## SnNi2Li (space group Fm-3m, #225)
r²SCAN results
net magnetic moment μ: 0.0 μB/atom

## Al18In17ZnP36 (space group Pm, #6)
r2SCANh results
net magnetic moment μ: 0.0 μB/atom

## CrCu7Y24O48 (space group P-1, #2)
r2SCAN+U results
remark: the magnetic order is undecided
net magnetic moment μ: 0.0 μB/atom

## Ti7InO16 (space group Immm, #71)
r2SCANh results
net magnetic moment μ: 0.0 μB/atom

## ZrErN2 (space group R-3m, #166)
r²SCAN results
remark: 4f moments left out
net magnetic moment μ: 0.0 μB/atom

## In3AgAs2Se2 (space group P-4m2, #115)
HSE06+D3 results
net magnetic moment μ: 0.0 μB/atom

## La2Ba2Se5 (space group Cmce, #64)
r²SCAN results
net magnetic moment μ: 0.0 μB/atom

## LaTa2SbP4O24S2 (space group P1, #1)
HSE06 results
net magnetic moment μ: 0.0 μB/atom

## delafossite RhCuO2 (space group R-3m, #166)
r²SCAN results
net magnetic moment μ: 0.0 μB/atom

## Sc5Ge2 (space group C2/c, #15)
r2SCAN+rVV10 results
remark: the magnetic order is undecided
net magnetic moment μ: 0.0 μB/atom

## BaFe2Si2 (space group I4/mmm)
r²SCAN results
net magnetic moment μ: 0.0 μB/atom

## phenakite-type MoLi2O4
r²SCAN results
net magnetic moment μ: 0.0 μB/atom

## SrCo6O11 (space group P63/mmc)
r²SCAN results
remark: the magnetic order is undecided
net magnetic moment μ: 0.3 μB/atom

## Lu3SeS2 (space group P-3m1, #164)
r2SCAN+rVV10 results
net magnetic moment μ: 0.0 μB/atom

## Sc3N2 (space group R-3m)
r²SCAN results
net magnetic moment μ: 0.0 μB/atom

## In3Pt4La2 (space group Cmce, #64)
r²SCAN results
net magnetic moment μ: 0.0 μB/atom

## Tl2Te5 (space group C2/m, #12)
r2SCAN+rVV10 results
net magnetic moment μ: 0.0 μB/atom

## Ti7Ta8RuC16 (space group P-1)
r²SCAN results
net magnetic moment μ: 0.0 μB/atom

## BaThN2 (space group P63/mmc)
r²SCAN results
net magnetic moment μ: 0.0 μB/atom

## Ta2CoMg2O8 (space group C2/c, #15)
r2SCAN+U results
net magnetic moment μ: 0.0 μB/atom

## Pr2CuGa7 (space group P4mm)
r²SCAN results
remark: 4f moments left out
net magnetic moment μ: 0.0 μB/atom

## Ti3C2P (space group P63/mmc)
r²SCAN results
net magnetic moment μ: 0.0 μB/atom

## Ga2CuAsTe2 (space group I-4m2, #119)
HSE06+D3 results
net magnetic moment μ: 0.0 μB/atom

## Fe15WP64 (space group P1, #1)
r²SCAN results
net magnetic moment μ: 0.0 μB/atom

## HfSi2O6 (space group C2/c, #15)
r2SCAN+rVV10 results
net magnetic moment μ: 0.0 μB/atom

## Zr2PSe2 (space group P6_3mc, #186)
r2SCAN+D4 results
net magnetic moment μ: 0.0 μB/atom

## Ga3Cu3Te4Se2 (space group C2, #5)
r²SCAN results
net magnetic moment μ: 0.0 μB/atom

## Ag3MgLi (space group P4/mmm, #123)
r²SCAN results
net magnetic moment μ: 0.0 μB/atom

## MnFe8 (space group I4/mmm)
r²SCAN results
net magnetic moment μ: 0.0 μB/atom

## La16SnSi23O72 (space group Cm)
r²SCAN results
net magnetic moment μ: 0.0 μB/atom

## Mo3Cu2Se4 (space group P-1, #2)
r²SCAN results
net magnetic moment μ: 0.0 μB/atom

## Au8CoCs8I16Br7 (space group P1, #1)
r2SCAN+rVV10 results
remark: the magnetic order is undecided
net magnetic moment μ: 0.1 μB/atom